Calculated properties

α-cristobalite SiO2(101) slab bearing 4.9 single silanols (≡Si-OH) per square nanometer of surface, band of the O-H stretch of OH bonded to Hf and Si (one mode per cell) at the reacting site after the step Hf-O-H* + GaMe3 → Hf-O-GaMe2* + CH4 (earlier: HfCl4 binds at O-H and loses Cl as HCl, then H2O replaces the grafted group's Cl with OH, releasing HCl (three times)), cell area 1.6 nm² | DFT-PBEsol (remark: not checked against measurements; the product may have lower forms; rough, from few k-points) | IIR per cell (in-plane, x + y) 230 km/mol
2×1 reconstruction of clean Si0.75Ge0.25(001), band of the rock of SiH2 bonded to two Si (mixed with the motion of the slab's own bonds; torsion of SiH2 bonded to Si; the lower in wavenumber of 2 such; one mode per cell) at the reacting site after the step Si2H6(g) → Si2H5* + H* (at the two atoms of one dimer (bare Si and bare Si)), cell area 2.4 nm² | r2SCAN+rVV10 (remark: not checked against measurements; the product may have lower forms; less sure, as it couples to atoms that were held) | out-of-plane IR intensity per cell 0.5 km/mol
(2×1) reconstruction of clean Si(001), band of the Si-Cl stretch of Cl bonded to Si (one mode per cell) at the reacting site after the step SiH3Cl(g) → SiH2Cl* + H* (at neighbouring atoms of two dimers in one row (bare Si and bare Ge)), cell area 2.4 nm² | rev-vdW-DF2 (remark: not checked against measurements; the product may have lower forms) | out-of-plane IR intensity per cell 14 km/mol
otherwise H-covered Ge(110), band of the twist of SiH2 bonded to Ge and Si (mixed with the rock of SiH3 bonded to Si; one mode per cell) at the reacting site after the step Si2H6(g) → Si2H5* + H* (at two bonded surface atoms (bare Ge and bare Ge)), 1.4 nm² cell | r2SCAN+rVV10 (remark: not checked against measurements; the product may have lower forms) | out-of-plane IR intensity per cell 0.9 km/mol
a-InGaZnO4 terminated by OH at an areal density of 6.9 nm⁻², band of the O-H stretch of hydrogen-bonded OH bonded to Ga and In (the higher in wavenumber of 2 such; one mode per cell) at the reacting site before the step O-SiH2(NEt2)* + H2O → O-SiH2(OH)* + HNEt2 (earlier: SiH2(NEt2)2 binds at O-H and loses NEt2 as HNEt2), cell area 1.2 nm² | r2SCAN+rVV10 (remark: not checked against measurements; one small patch, and a learned potential made the glass) | out-of-plane IR intensity per cell 11 km/mol
β-Si3N4(0001) with OH and NH coverages of 6.0 and 6.0 nm⁻², band of the bend of NH bonded to two Si (mixed with the antisymmetric Si-N stretch of NH bonded to two Si; one mode per cell) at the reacting site after the step O-H* + SiMe3(NMe2) → O-SiMe3* + HNMe2, cell area 1.5 nm² | r2SCAN+rVV10 (remark: not checked against measurements; the product may have lower forms) | out-of-plane IR intensity per cell 17 km/mol
clean Mo(110), band of the C-H stretch of CH2 bonded to three Mo (the lower in wavenumber of 2 such; one mode per cell) at the reacting site after the step Me* → CH2* + H* (earlier: Me is adsorbed alone), cell area 1.1 nm² | rev-vdW-DF2 (remark: not checked against measurements; the product may have lower forms) | out-of-plane IR intensity per cell 0.4 km/mol
hydroxylated m-HfO2(-111) with 2.3 terminal and 2.3 bridging OH groups per nm², band of the symmetric Ru-C stretch of CH bonded to two C and Ru (mixed with the bend of OH bonded to Hf and Ru; one mode per cell) at the reacting site after the step O-H* + Ru(EtCp)(dmpd) → O-Ru(EtCp)* + Hdmpd (dmpd = 2,4-dimethylpentadienyl), cell area 1.3 nm² | r2SCAN+rVV10 (remark: not checked against measurements; the product may have lower forms) | out-of-plane IR intensity per cell 4.5 km/mol
hydroxylated α-Al2O3(0001), with 15.3 bridging OH per nm², band of the Al-O stretch of OH bonded to two Al (4 modes per cell) at the reacting site after the step O-H* + MoOCl4 → O-MoOCl3* + HCl, 1.4 nm² cell | DFT-PBEsol (remark: not checked against measurements; the product may have lower forms; less sure, as it couples to atoms that were held; rough, from few k-points) | IIR per cell (in-plane, x + y) 640 km/mol
clean Rh(111), band of the symmetric N-H stretch of NH2 bonded to two Rh (2 modes per cell) at the reacting site after the step N2H4 → NH2* + NH2* (N2H4 dissociates at its N-N bond), cell area 1.0 nm² | rev-vdW-DF2 (remark: not checked against measurements; the product may have lower forms) | out-of-plane IR intensity per cell 2.2 km/mol
clean Si0.5Ge0.5(001)-2×1, band of the symmetric B-H stretch of BH2 bonded to Si (one mode per cell) at the reacting site after the step BH3(g) → BH2* + H* (at the two atoms of one dimer (bare Si and bare Si)), 2.5 nm² cell | rev-vdW-DF2 (remark: not checked against measurements; the product may have lower forms) | out-of-plane IR intensity per cell 25 km/mol
bare Ru(0001), band of the torsion of CH3 bonded to three Ru (one mode per cell) at the reacting site after the step GaMe3 → GaMe2* + Me*, 1.0 nm² cell | rev-vdW-DF2 (remark: not checked against measurements; the product may have lower forms) | out-of-plane IR intensity per cell 0.0 km/mol